Crystal & Space group & System & Method & Result \\
\hline
ZrVC & P21/m & - & r²SCAN & formation energy -0.5 eV/atom \\
Ag2Mg2Ca & I4/mmm, tetragonal & +2% equibiaxial strain in (100) & N12 & density of states within about 0.2 eV of the Fermi level 0.510 states/eV per atom; energy relative to the unstrained cell 2.146 meV/atom; mean in-plane stress, positive in tension 0.580 GPa \\
AgScSe2 & P-42_1m, tetragonal & - & PET-OMAD-S (machine-learned potential) & elastic constant C44 38.90 GPa; Poisson's ratio (Hill average) 0.282; longitudinal speed of sound in a polycrystal 4.102 km/s; transverse speed of sound in a polycrystal 2.259 km/s; elastic Debye temperature 272.3 K \\
Ga2Sc3YN6 & P2/m, monoclinic & lattice fixed to that of YSc3In2N6 & HSE & mean distance to the nearest neighbour 2.213 Å; mean distance from the Ga site to its 6 nearest neighbours 2.305 Å \\